According to DD-PBE0, MgCdSSe (space group P3m1) (-1.5% biaxial strain in the (0001) plane, other dimensions held) has a theoretical smallest direct gap of 2.606 eV.
According to N12-SX, AgScSe2 (space group R3m) (+1.5% [0001] uniaxial strain) has a theoretical smallest direct gap of 2.234 eV.
According to HSE06, TiPtSi (space group F-43m) (-0.5% biaxial strain in the (001) plane) has a theoretical smallest direct gap of 2.636 eV.
According to HSE06, GeC (space group P-6m2) (biaxially strained by -3% in the (0001) plane, cell otherwise fixed) has a theoretical smallest direct gap of 3.141 eV.